SiBr$_3$NH$_2$ + NH$_3$ → SiBr$_2$(NH$_2$)$_2$ + HBr protolysis transition state in the gas phase, singlet PES
functional: ωB97X-D3(BJ)
r(Si–Br) for the bond being broken: 3.16 Å
Mayer bond order for the Si-Br bond being cleaved: 0.25
r(H–N) for the bond being broken: 1.08 Å
Mayer bond order for the H-N bond being cleaved: 0.77
distance between the Si and N atoms of the bond being made: 1.84 Å
Mayer bond order of the forming Si-N bond: 0.89

protolytic elimination of HN(CH$_3$)$_2$ from SiH$_3$N(CH$_3$)$_2$ + HBr to form SiH$_3$Br in the gas phase
functional: ωB97X-D3(BJ)
Si-Br distance (new bond, first product): 2.21 Å
Mayer bond order of the first product's new silicon–bromine bond: 1.13
q$_{Hirshfeld}$(Si) in product 1: 0.31 e
new H–N bond length in the second product: 1.01 Å
second-product Mayer bond order for the newly created H–N bond: 0.98